Simulation summary

Calculations on the etch step (*Si)3Si(CH3) + H2O(g) → (*Si)2Si(CH3)(OH) + *SiH (H2O breaking the Si-Si back bond) on H-covered Si(111) with one adatom bound to each topmost Si (1.15 nm² surface cell) with HSE06-D3(BJ)//r2SCAN+rVV10 (remark: r2SCAN+rVV10 missed its lab check on barriers) yield a reaction barrier measured from the adsorbed initial state of 2.17 eV, an ETS (relative to separated reactants) of 2.04 eV and a reverse activation energy of 1.63 eV.
With r2SCAN, we obtain for a vacancy–N defect pair (VO–NO) in hafnon (HfSiO4) (charge state +3) a mean Bader charge on 2 O atoms at 3.7 Å from the defect centre of -1.48 e, a mean Bader charge on 2 O atoms at 4.0 Å from the defect centre of -1.46 e and a Bader charge of one O atom 5.3 Å from the defect center of -1.60 e.
With optB88-vdW on rev-vdW-DF2 geometries, we obtain for an ordered monolayer of the phosphonic acid C7H9O3P (R-PO(OH)2 → RPO3H* + ½ H2, R = benzyl) on adsorbate-free Al(111) surface (remark: not checked against measurements; a thicker slab binds a little more weakly; a small difference, which magnifies errors) a ΔE per added molecule (3.63 → 4.15 molecules/nm², ΔE < 0 favorable) of -2.8 eV and a ΔE per added molecule (4.15 → 4.84 molecules/nm², ΔE < 0 favorable) of -2.2 eV.
Calculations on Co(iPr-dad)2 adsorbed on Co/Si-terminated CoSi(100) precovered with 3.8 I per nm² (1.56 nm² cell, iPr-dad: 1,4-diisopropyl-1,4-diazabutadiene) with rev-vdW-DF2 (remark: the search may have missed a lower arrangement of the layer) yield a longest carbon-carbon bond length in the adsorbate of 1.53 Å, a longest cobalt-nitrogen bond length in the adsorbate of 1.91 Å and a longest carbon-nitrogen bond length in the adsorbate of 1.48 Å.
With ωB97X-D3(BJ), we obtain for the gas-phase ligand exchange InF3 + TiCl4 → InClF2 + TiCl3F a d(In–Cl) of the new bond in the first product of 2.27 Å, an In–Cl Mayer bond order in the first product (new bond) of 1.09, an In Hirshfeld charge (first product) of 0.87 e, a r_Ti–F (new bond in product 2) of 1.73 Å, a Mayer bond order of the new Ti-F bond in the second product of 1.03 and a charge on the titanium centre in the second product by Hirshfeld partitioning of 0.52 e.
With LAK on r2SCAN geometries, we obtain for InSb (F-43m) with S replacing 3.12% of the Sb atoms (4.5×10²⁰ cm⁻³) (ordered neutral dopants, r2SCAN+rVV10 lattice parameters of the pristine host, spin-orbit coupling neglected) (remark: not checked against measurements) a dopant-induced shift of the lowest CBM sublevel of -0.231 eV, an unfolded spectral weight of the lowest component of the split conduction band minimum of 83 %, a doping-induced shift of the second-lowest level of the split conduction band edge of 0.420 eV and a spectral weight of the first excited sublevel of the split conduction band minimum (CBM) of 13 %.
Calculations on oxygen vacancy in amorphous indium–gallium–zinc oxide (In:Ga:Zn atomic ratio 2:3:1) (sample #4, 174 atoms) with r2SCAN + transition-state theory (remark: a learned potential made the glass; not checked against measurements; corrected for the glass's own relaxation) yield a common logarithm of the pre-exponential diffusion constant D₀ in cm² s⁻¹, charge state +2, 100 to 400 °C of -0.6.
Calculations on O-precovered Ir(211) (9.1 O per nm²) with adsorbed H2 (surface cell area 1.09 nm²) with rev-vdW-DF2 (remark: a pose with a barely broken bond is lower; an adsorbed state may be short-lived; the layer has a lower arrangement that the search missed; the search may have missed a lower arrangement of the layer) yield a q_Bader(ads) of 0.00 e, a ΔWF on adsorption of -0.02 eV and a highest adsorbate normal-mode frequency (harmonic approximation) of 4268 cm-1.